| Formula | Space group | Functional | Result |
|---|---|---|---|
| CaNiO3 | R-3c | r2SCAN+U | worst-axis resistivity scaling figure of merit ρ0 × λ 67.6 ×10⁻¹⁶ Ω m²; spin polarisation of the current 100 % |
| Y2Ag7 intermetallic | Cmcm, #63 | r²SCAN | worst-axis resistivity scaling figure of merit ρ0 × λ 23.2 ×10⁻¹⁶ Ω m² |
| Hf3NbZn12 intermetallic | P4/mmm, #123 | r²SCAN | worst-axis resistivity scaling figure of merit ρ0 × λ 20.3 ×10⁻¹⁶ Ω m² |
| Au4In2Ga intermetallic | Cmcm, #63 | r²SCAN | worst-axis resistivity scaling figure of merit ρ0 × λ 20.5 ×10⁻¹⁶ Ω m² |
| Mo2SbSe2 | P21/m | r²SCAN | worst-axis resistivity scaling figure of merit ρ0 × λ 97.6 ×10⁻¹⁶ Ω m² |
| Ba4Sr4Ca3 intermetallic | C2/m, #12 | r²SCAN | worst-axis resistivity scaling figure of merit ρ0 × λ 106 ×10⁻¹⁶ Ω m² |
| AsB2Ru5Ta2 | P4/mbm, #127 | r²SCAN | worst-axis resistivity scaling figure of merit ρ0 × λ 44.2 ×10⁻¹⁶ Ω m² |
| MgSnSb | P21/m | r2SCAN+rVV10 | worst-axis resistivity scaling figure of merit ρ0 × λ 97.8 ×10⁻¹⁶ Ω m² |
| niobium platinum oxide Nb5Pt3O | P63/mcm, #193 | r²SCAN | worst-axis resistivity scaling figure of merit ρ0 × λ 28.2 ×10⁻¹⁶ Ω m² |
| Mg4Ag2Ga5 intermetallic | P2/m, #10 | r²SCAN | worst-axis resistivity scaling figure of merit ρ0 × λ 14.4 ×10⁻¹⁶ Ω m² |
| TiAg9 intermetallic | C2/m, #12 | r²SCAN | worst-axis resistivity scaling figure of merit ρ0 × λ 24.5 ×10⁻¹⁶ Ω m² |
| Sc4Ni3Ga intermetallic | R-3m, #166 | r²SCAN | worst-axis resistivity scaling figure of merit ρ0 × λ 15.1 ×10⁻¹⁶ Ω m² |